Calculated properties

crystal, symmetry, system, method, result
In₃Sr₅, "Fmmm, #69", "Sn atom occupying an In lattice site (site 1 of 3), 1/12 substitution", DFT (PBEsol), energy of substitution -0.83 eV
PtRhFe₄, "F-43m, #216", "neutral O interstitial, 24-site supercell", r2SCAN meta-GGA, DOS within ~0.4 eV of EF 0.597 states/eV per atom; spin polarization near the Fermi level -43.10 %; total magnetic moment per cell 50.2 μ_B; largest local magnetic moment (spin contribution) 3.023 μ_B